Formula, Case, Method, Remark, Mo-C distance (breaking bond) [Å], Mo-C Mayer bond order (breaking bond), Si-N distance (breaking bond) [Å], Si-N Mayer bond order (breaking bond), Mo-N distance (forming bond) [Å], Mo-N Mayer bond order (forming bond)
transition state of the gas-phase reaction MoH2Cp2 + Si(NH2)(OSiH3)3 → MoH2(NH2)Cp + Si(OSiH3)3(cyclo[CHCHCHCHCH]), singlet path; second reactant: a molecular model of an amino group on oxide; surface modeled: silicon oxynitride, ωB97X-D3(BJ), "another of the model's groups binds in the highest saddle, which may lie too low", 2.65, 0.51, 1.84, 0.95, 2.20, 0.55